First-principles data

## C8H4Cl2N2 in C2/c
r²SCAN+D3(BJ) results
longest C–neighbour distance in the first coordination sphere: 1.427 Å

## Fe2 Mn6 Pd1 in C2/m, (001)-plane biaxial strain: +1.6%
PBEsol+DMFT results
remark: not the ground state
theoretical E_gap: 0.00 eV